## W2Mo3 (Fmmm)
rVV10 results
calculated band gap Eg: 0.0 eV

## hcp Ru (P63/mmc), -3.6% biaxial strain in the (11-20) plane
GGA-PBEsol results
cell parameter a: 2.640 angstrom
c-axis lattice parameter: 4.090 angstrom
mass density: 13.19 g cm⁻³
average nearest-neighbor distance ⟨dNN⟩: 2.552 angstrom
shortest Ru nearest-neighbour distance: 2.552 angstrom
first-shell Ru bond distance (max.): 2.769 angstrom
experiment: unstrained Ru (hcp, P63/mmc): density = 12.4 g/cm³ (298 K); unstrained Ru (hexagonal, P63/mmc): a = 2.71, c = 4.28 Å